crystal & case & functional & remark & shortest S_ads–Al_surf bond distance [Å] \\
\hline
EtSH adsorbed on amorphous Al2O3 with 7.2 OH per nm² & coverage 0.90 per nm², intact & r2SCAN+rVV10 & one small patch, and a learned potential made the glass; the surface is metastable, as it has a lower form & 2.56 \\